compound; space group; system; method; result
Tl₃AsSeS₂; Cm; -; PBEsol; E_form -0.28 eV atom⁻¹
Mo3VS6Se2; P-6m2; neutral Mo-on-S antisite (site 2 of 3), 36-atom cell; r2SCAN; calculated occupied-unoccupied gap 0.000 eV
Y3Ag2Al; P4/mmm; (110) surface, 10.1 Å film; PBEsol; density of states within about 0.2 eV of the Fermi energy 0.939 states/eV per atom
RhNi₄Cu₄; I4/mmm; (001)-oriented surface, 5.3 Å film; WC; electron work function 4.77 eV